Simulation summary

According to LAK, Pd7Ge2Si2 (space group P3m1, #156) (remark: doubtful: it includes the strain energy of another functional's geometry) has a formation energy of -0.28 eV per atom.
According to DFT (r2SCAN), Zn3STe2 (space group P3m1, #156) has a formation energy of -0.63 eV per atom.
At the DFT (PBEsol) level, Cu2B2S3Se (space group Pc) (-3% uniaxial strain along [100]) shows a median energy of the optical transitions of 4.966 eV, an energy relative to the unstrained cell of 6.872 meV/atom and a uniaxial stress, positive in tension of -4.811 GPa.
According to DFT (PBEsol), Ru7GeSi6 (space group P4/mmm, #123) has a formation energy of -0.65 eV per atom.
At the r2SCAN+D3(BJ) level, C24Cl16N2 (space group P21/c, #14) shows a mean distance from the Cl site to its first shell of neighbours of 1.715 Å.
At the hybrid DFT (HSE06) level, Ti2CoNiGe2 (space group Pmc21) (on the lattice of Ti2CoIrGe2) shows a density of states within about 0.4 eV of the Fermi level of 0.467 states/eV per atom.
According to DFT (PBEsol), Sc6Zn7 (space group R-3m, #166) has an elastic constant C33 of 120.8 GPa, an elastic constant C44 of 36.13 GPa, a Poisson's ratio (Hill average) of 0.315, a longitudinal speed of sound in a polycrystal of 4.858 km/s, a transverse speed of sound in a polycrystal of 2.523 km/s and an elastic Debye temperature of 323.1 K.
At the r2SCAN+D3(BJ)-ATM level, C8H8O2Te2 (space group P-1, #2) (+0.5% (001) biaxial strain) shows a theoretical smallest direct gap of 0.626 eV.
At the hybrid DFT (HSE06) level, Zn2SiO4-V (space group Imma, #74) (+1.5% (001) biaxial strain) shows a longest distance from Si to its first shell of neighbours of 1.707 Å and a strain normal to the (001) plane of -1.810 %.
According to DFT (PBEsol), V2CrFe (space group Fm-3m, #225) (strained +4.5% in shear between [110] and [001]) has a density of states within about 0.2 eV of the Fermi level of 0.475 states/eV per atom, a mean Fermi velocity of 2.734 10⁵ m/s, an energy relative to the unstrained cell of 5.908 meV/atom and a shear stress of 3.718 GPa.
At the DFT (PBEsol) level, MnAg3Se4 (space group I-42m, #121) (collinear AFM, moments changing sign from one (110) plane to the next) shows a density of 6.070 g/cm³ and a mean distance to the nearest neighbour of 2.377 Å.
According to hybrid DFT (HSE06), Fe2RhCo2NiGa2 (space group P-4m2, #115) has a volume of 12.5 Å³ per atom.
According to AM05, NbMo (space group Pm-3m) (-3% uniaxial strain along [110]) has a volume of 16.1 Å³ per atom.
At the DFT (PBEsol) level, LaAu6Si2 (space group P4/mmm, #123) (+1.6% (001) biaxial strain, out-of-plane dimension fixed) shows a density of states within about 0.2 eV of the Fermi level of 0.377 states/eV per atom, an energy relative to the unstrained cell of 7.559 meV/atom and a mean in-plane stress, positive in tension of 3.899 GPa.
At the RPA@r2SCAN level, ScTiRuIn (space group P4mm) shows a formation energy of -0.50 eV per atom.
According to PET-OMat-S (machine-learned potential), Sc2MnIr3 (space group P-3m1, #164) (remark: without LO-TO splitting) has a highest zone-center phonon of 278 cm⁻¹.